DFT results

1. LiSm2FeO6 (lithium samarium iron oxide) [R-3, rhombohedral]: r2SCAN+U spacing between the uppermost valence band and the next one of like spin 0.23 eV
2. K3CrO4 (potassium chromium oxide) [Fmm2, orthorhombic]: r2SCAN+U spacing between the uppermost valence band and the next one of like spin 2.29 eV
3. RbCuMnBr6 (rubidium copper manganese bromide) [C2, monoclinic]: r2SCAN+U+rVV10 spacing between the uppermost valence band and the next one of like spin 0.00 eV
4. NpO(AsO4) [C2/c, monoclinic]: r²SCAN spacing between the uppermost valence band and the next one of like spin 0.00 eV